First-principles data

Calculations on orthorhombic Zr₂SiGe (Pmn2₁, #31) (-3% biaxial strain parallel to (001)) with PET-OMat-S (machine-learned potential) yield a cell volume per atom of 17.6 Å^3/atom.